Computed values

A Ga atom (bonded to 5 O at 1.86 to 1.98 Å) in amorphous InGaZnO4 cooled from the melt at 270 K/ps (non-defective cell, melt-quench realization 5) was studied in r2SCAN with semicore states (remark: such values missed their lab check; a learned potential made the glass), where its ⁷¹Ga QCC (C_Q) equals -11.9 MHz.